Computed values

1. bare GaN(10-10) surface, C atom (in C5HF6O2; bonded to 3 F and C; C-F 1.31 to 1.47 Å, C-C 1.50 Å) of reacted hexafluoroacetylacetone (enol) (split into C5HF6O2 (on Ga and N) and H (on N)), coverage = 1.01/nm2: PBEsol ΔSCF on r2SCAN+rVV10 geometries (remark: not checked against measurements; other products may be lower; less sure, as electrons probably drifted into a level that the hole pulls down) core-level C 1s binding-energy shift (relative to C bonded to 3 F and C in gaseous Hhfac, 1.34, 1.34, 1.34 and 1.52 Å from its heavy neighbours) -1.74 eV
2. gas-phase ligand exchange Al(CH3)2Cl + Al(N(CH3)2)3 → Al(N(CH3)2)(CH3)Cl + Al(N(CH3)2)2(CH3): ωB97M-V//ωB97X-D3(BJ) (remark: not checked against measurements) reaction enthalpy at 298 K -12.1 kJ/mol, Gibbs energy of reaction at 100 °C and 1 bar -16.6 kJ/mol, Gibbs energy of reaction at 200 °C and 1 bar -18.0 kJ/mol, Gibbs energy of reaction at 300 °C and 1 bar -19.3 kJ/mol, Gibbs energy of reaction at 400 °C and 1 bar -20.7 kJ/mol
3. 4H-carborundum, Si-Ti pair (Si_C–Ti_Si), 4H host, defect with charge 0 and trigonal C3v symmetry: PBEsol at r2SCAN's lattice mean distance from Si to 3 Si neighbours (for the defect's Si) 2.188 Å
4. Al,Mo co-doped antipolar orthorhombic Pbca Hf0.5Zr0.5O2 with 12.5% Al and 6.25% Mo on the cation sites, zero pressure, one Hf13Zr13Al4Mo2O64 SQS: r2SCAN+rVV10 effective coordination number of Mo 5.5, mean bond length of Mo 1.921 Å, effective coordination number of O 3.2, mean bond length of O 2.087 Å
5. amorphous gallium zinc oxide with an atomic Ga:Zn ratio of 1:5, O atom (neighbours Ga at 1.85 Å (which has 4 O), Zn at 1.91 Å (3 O), Zn at 1.99 Å (4 O); 3.46 Å from the defect) at an O vacancy holding one H (charge 0; as H on metal; the missing O was bonded to 4 Zn; nearest metals Zn at 1.9 Å, Zn at 1.9 Å, Zn at 2.2 Å, Zn at 2.7 Å and Zn at 2.9 Å): HSE06 on r2SCAN geometries (remark: a learned potential made the glass; it may ionize in a larger cell; this form is never the stable one in HSE06) net s spin on the atom (in its PAW sphere) 0.010 electrons, net p spin on the atom (in its PAW sphere) 0.074 electrons
6. a shorted capacitor of wurtzite AlN (0001) between Ti-ended TiN(111) electrodes, 8 cation planes thick, rock-salt TiN strained to fit the film, abrupt single-domain model, with 1 N added for each outermost cation at its top interface, polarized away from the top interface: PBEsol with a finer k-mesh on r2SCAN+rVV10 geometries (remark: not checked against measurements; an electrode reconstructed; includes any change in the interface's reconstruction) energy change from the stoichiometric interface (relative to N2 at 0 K, uncorrected) -0.29 eV per N added
7. InGaAs2, Ga primary knock-on atom (PKA), ZB with CuAu ordering, 4 As nearest neighbours, 144-atom cell, 0 K, PKA direction [-0.61 -1 0.69], 12° off the nearest-neighbour bond, straight-line miss distance 0.5 Å at the As atom 2.4 Å ahead, single run at 15.7 eV: HSE06 on r2SCAN geometries (remark: not checked against measurements) potential energy over the perfect crystal's (at the trajectory's highest frame) 13.06 eV
8. zircon-type hafnium(IV) silicate, Y-H pair (Y_Hf–H_i), charge -1, spin 1/2, about C1 symmetry, nucleus: O with 1 Si at 1.65 Å and 2 Hf at 2.13 to 2.20 Å, 2.11 Å from the atom with the most spin: HSE (remark: this charge is never the stable one) principal ¹⁷O hyperfine value (smallest in size) -23.9 MHz, principal ¹⁷O hyperfine value (middle in size) -24.0 MHz, principal ¹⁷O hyperfine value (largest in size) -51.1 MHz, core-polarization part of the isotropic ¹⁷O hyperfine coupling 6.73 MHz
9. diffusion of the pair of substitutional P and a vacancy on Rh sites in bulk CsCl-type RhAl: r²SCAN (remark: not checked against measurements) migration barrier 3.53 eV
10. amorphous oxide with a metal composition of In:Ga:Zn = 3:2:1, In atom (bonded to 6 O; 3.74 Å from the defect) at an O vacancy with one H 6.8 Å away (charge +1; as H on metal; the missing O was bonded to 2 In, 1 Ga and 1 Zn; the metals nearest to the vacant site are Zn at 1.9 Å, In at 1.9 Å, Ga at 2.3 Å, In at 2.5 Å and In at 3.4 Å): HSE06 on r2SCAN geometries (remark: such values missed their lab check, which had only other elements; a learned potential made the glass; includes a lasting rearrangement of the glass) quadrupole coupling C_Q of ¹¹⁵In 219 MHz
11. monoclinic gallium sesquioxide, substitutional Be impurity at the Ga site (Be_Ga), tetrahedral Ga position, defect charge +1, defect conc. 1E20/cm³, carrier–phonon scattering omitted, directional avg.: PBEsol (partly with r2SCAN force constants) + T-matrix and Boltzmann transport (remark: the same calculation in r2SCAN missed its lab check on dopants that give free carriers; the defect's scattering is probably a little low) lattice thermal conductivity at 300 K (with only the defect's force-constant change) 13.0 W/(m K)
12. 6-layer stack of BN in Ab Bc Ab Bc Ca Bc stacking, stacking sequence read from the bottom up, capital letters denote anions: r2SCAN+rVV10 (remark: not checked against measurements) calculated band gap 4.76 eV
13. SiMe3Cl adsorbed on bare WC(0001), ending in W, coverage 1.14 per nm², reacted: split into SiC3H9 (on W) and Cl (on W), 1 Si-Cl bond opened: vdW-DF2 (remark: the same calculation in r2SCAN+rVV10 missed its lab check; other products may be lower) reactive adsorption energy from the gas (negative if exothermic) -1.46 eV
14. beta-trisilicon tetranitride, Mg-H pair (Mg_Si–H_i), most favourable atomic arrangement for each defect charge: DD-r2SCAN (remark: not checked against measurements) relaxation volume (charge 0) 10.7 Å³
15. Hf–N bond cleavage in HfF3-NHHf(OH)3 (a cluster model of an oxidized hafnium nitride surface) by HF2⁻ in aqueous solution, with 3 extra explicit water molecules and 1 M etchant, route where the new group first attaches to the metal: r2SCAN-D4/SMD//B3LYP-D4 (remark: this method missed its lab check; includes the metal's uptake of water; the metal may hold too few waters; forms with a further bridge, which can be much lower, were left out) Gibbs energy of the product complex relative to the separated reactants (25 °C) -329.9 kJ/mol
16. interstitial C near the interface of Al2O3 on 4H-SiC(0001), 1.0 Å into the amorphous Al2O3 from interface 1, the Si face, (0001), of 4H-SiC against Al2O3, bonded to 1 O + 1 Si at charge +2, bonded to 1 Al + 1 H + 1 O + 1 Si at charge -2: r²SCAN (remark: one site in one model; includes a wider rearrangement of the stack; the same calculation in HSE06 missed its lab check) effective correlation energy U (charge +1) 0.63 eV
17. the transition state in the aqueous cleavage of the Ge-Si bond of Ge(OH)-Si at a corner of a ten-atom cage cut from silicon and capped with H, as on a (111) face, with Si elsewhere (a cluster model of SiGe) by water, 3 further explicit waters, in pure water, direct path with no adduct; at this point: Ge-O forms, Ge-Si breaks and H transfer: ωB97M-V/SMD//B3LYP-D4 Ge-Si Wiberg bond order (bond to the leaving group) 0.04, intrinsic atomic orbital charge on the central Ge 0.84 e, intrinsic atomic orbital charge on the leaving Si -0.31 e, Ge-O Wiberg bond order (forming bond) 0.61
18. Ge(100)-(2×1), with one OH and one H on each dimer, and every OH on the same side of the row, N atom (in C6H18N3Ti; bonded to 2 C and Ti; accepting an H bond from O; one of 3 alike) of the adsorbed product of the step O-H* + Ti(NMe2)4 → O-Ti(NMe2)3* + HNMe2, coverage 0.78 per nm²: r2SCAN+rVV10 (remark: the product may have lower forms) shortest bond length N-C 1.45 Å, longest bond length N-C 1.46 Å, bond length N-Ti 1.96 Å, hydrogen-bond length from H to its acceptor (accepted from O) 1.85 Å, height above the adsorbate-free surface's top heavy atom 2.1 Å
19. formation of [Ca(C2H4O7P2)(H2O)5]²⁻ from [Ca(C2H5O7P2)(H2O)6]⁻ in water with release of H2O and H⁺, ligand, in any protonation state: 1-hydroxyethane-1,1-diphosphonate: r2SCAN-D4/SMD//B3LYP-D4 with no outer waters and a literature proton hydration energy (remark: the same calculation in ωB97M-V/SMD missed its lab check; the method's mean absolute error on like measurements is 4.0 log units) pKa at 25 °C 10.7
20. CH3CH(CH3)OH adsorbed on Mo(110) precovered with 1.1 PhMe per nm², supercell area of 1.75 nm²: r2SCAN+rVV10//rev-vdW-DF2 (remark: the same calculation in rev-vdW-DF2 missed its lab check on clean surfaces; the clean surface's cell may differ in width) change in adsorption energy from the clean surface (positive if weaker) 0.17 eV
21. aqueous cleavage of the Si-Si bond of SiH(NH2)2-SiH3 (a cluster model of silicon-rich nitride) by water, 3 additional explicit water molecules, pure water, associative mechanism: DLPNO-CCSD(T)/CBS//B3LYP-D4 plus ωB97M-V/SMD solvation (remark: this method missed its lab check) Gibbs energy of the reactant complex relative to the separated reactants (25 °C) 19.7 kJ/mol, Gibbs energy of the first transition state relative to the separated reactants (Si-O forms and 2 H transfers, 25 °C) 85.3 kJ/mol, Gibbs energy of the first intermediate relative to the separated reactants (adduct, 25 °C) -2.5 kJ/mol, Gibbs energy of the second transition state relative to the separated reactants (H transfer, 25 °C) 31.0 kJ/mol, Gibbs energy of the second intermediate relative to the separated reactants (adduct, 25 °C) 10.2 kJ/mol, Gibbs energy of the third transition state relative to the separated reactants (Si-O forms, 25 °C) 48.9 kJ/mol
22. S substituting for Si near the interface of HfO2/SiO2 on Si0.75Ge0.25(001) pseudomorphically strained to Si, 2.5 Å deep in Si0.75Ge0.25, from interface 1 at its top (001) face bordering SiO2: HISS (remark: one site in one model; includes a wider rearrangement of the stack; the same calculation in HSE06 missed its lab check) transition level above valence band of Si0.75Ge0.25 (+2/+1) 0.10 eV, transition level above valence band of Si0.75Ge0.25 (+1/0) 0.87 eV
23. melt-quenched amorphous InGaZnO4 (quench rate 3 K/ps), In atom (neighbours O at 2.05, 2.12, 2.18, 2.19 and 2.22 Å; nearest metal Zn at 3.06 Å; 4.6 Å from the defect) at an O vacancy with one H 2.5 Å away (charge 0; as H on metal; the missing O was bonded to 3 In; the metals nearest to the vacant site are In at 2.1 Å, In at 2.1 Å, In at 2.2 Å, Zn at 2.9 Å and Ga at 3.5 Å): LAK on r2SCAN geometries (remark: a learned potential made the glass; it may ionize in a larger cell; this form is never the stable one in HSE06) net s spin on the atom (in its PAW sphere) 0.005 electrons, net p spin on the atom (in its PAW sphere) 0.004 electrons, net d spin on the atom (in its PAW sphere) 0.001 electrons
24. elementary step Si2H6* → SiH3SiH2* + H* on the Ni/Si-terminated NiSi(111) surface precovered by 1.3 iPr-amd nm⁻², 1.54 nm² cell, iPr-amd: N,N'-diisopropylacetamidinate: harmonic transition-state theory on RPBE//rev-vdW-DF2 (remark: the layer rearranges into a higher form than its reference, and a lower one may exist; the barrier may be far too high, as the top wasn't joined to the reactant; any barrier to entering the layer is left out; no saddle, as the path falls straight to the products) log10 of the reaction probability per collision from the gas (300 °C, if the layer doesn't block it) -12.3
25. platinum dialuminide (#225), substitutional Ta impurity at the Al site (Ta_Al), Δμi ≤ 0 and vacancy E_f ≥ 0 as the only bounds on the rich limits, no limits from other compounds: PBEsol on r2SCAN geometries (remark: not checked against measurements) solution energy (Pt-rich, Ta from bulk Ta) 0.18 eV, solution energy (Al-rich, Ta from bulk Ta) 1.48 eV
26. BP (F-43m), in shear on (111) along [-1-12], other stresses relaxed: RPBE true shear stress (at 21% shear strain) 32.1 GPa, true shear stress (at 24.5% shear strain) 35.6 GPa, true shear stress (at 25.6% shear strain) 36.1 GPa, true shear stress (at 28% shear strain) 34.8 GPa
27. solid Ga(C8H14NO)(NMe2)2 (C8H14NO has SMILES CC([O-])=CC(C)=NC(C)C), P21/c molecular crystal with 4 formula units in the primitive unit cell: r2SCAN+rVV10//rev-vdW-DF2 (remark: the same calculation in rev-vdW-DF2 missed its lab check on differences between like compounds) sublimation enthalpy at 298 K 123.0 kJ/mol
28. Si2CN4 (Aea2), Co on Si's site: HSE (remark: less sure for a partly filled d or f shell; the host's gap may be too narrow; this method missed its lab check) transition level above valence band (+1/0) 0.18 eV, transition level below conduction band (+1/0) 5.60 eV, transition level above valence band (0/-1) 0.93 eV, transition level below conduction band (0/-1) 4.85 eV, transition level above valence band (-1/-2) 2.79 eV, transition level below conduction band (-1/-2) 2.99 eV
29. polar Pca2₁ HfO2 containing Y on 6.25% of cation sites together with compensating O-site vacancies on 1.56% of O sites, Hf30Y2O63 SQS (one configuration), (111) film strained biaxially by +2%, collective polarization reversal with role reversal of polar and spacer layers: r2SCAN+rVV10 (remark: not checked against measurements) energy of the reversed state relative to the start, with the dopants left in place 10.1 meV per formula unit, spontaneous polarization (half the charge switched along c) 42.7 μC/cm², spontaneous polarization (normal to the film) 24.3 μC/cm²
30. monoclinic ZrO2 (P21/c), Hf on Zr's site next to interstitial H, charge +1: r²SCAN (remark: such values missed their lab check) initial-state O 1s binding-energy shift from the perfect crystal (one atom 3.0 Å from the defect's centre) 0.21 eV, initial-state O 1s binding-energy shift from the perfect crystal (one atom 3.1 Å from the defect's centre, the lower in value of 2 sorts there) 0.14 eV, initial-state O 1s binding-energy shift from the perfect crystal (one atom 3.1 Å from the defect's centre, the higher in value of 2 sorts there) 0.28 eV, initial-state O 1s binding-energy shift from the perfect crystal (one atom 3.5 Å from the defect's centre) 0.16 eV, initial-state O 1s binding-energy shift from the perfect crystal (mean over 2 atoms 3.6 Å from the defect's centre) 0.23 eV, initial-state O 1s binding-energy shift from the perfect crystal (one atom 4.5 Å from the defect's centre) 0.25 eV
31. surface reaction SiH3CH3_ad → SiH2CH3_ad + H_ad on Si-terminated NbSi2(10-12) in the presence of 9.1 coadsorbed Cl per nm², supercell area of 1.53 nm²: rev-vdW-DF2 (remark: this method missed its lab check on clean surfaces' barriers; the layer has a lower arrangement that the search missed; the surface itself rearranges; the layer rearranges into a higher form than its reference, and a lower one may exist; the search may have missed a lower arrangement of the layer; may include a further rebuilding of the surface; the barrier may be far too high, as the top wasn't joined to the reactant; getting through the layer probably has a higher barrier; no saddle, as the path falls straight to the products) energy of the proposed path's top relative to the gas-phase reactant 0.07 eV
32. (CH3)3CNH2* → CH3C(CH2)(CH3)NH2* + H* on Ru(0001) at a DMBD precoverage of 1.3 nm⁻², 1.59 nm² cell, dmbd: 2,3-dimethylbutadiene: optB88-vdW//rev-vdW-DF2 (remark: the same calculation in rev-vdW-DF2 missed its lab check on clean surfaces' barriers; any barrier to entering the layer is left out) energy of the transition state relative to the gas-phase reactant -0.51 eV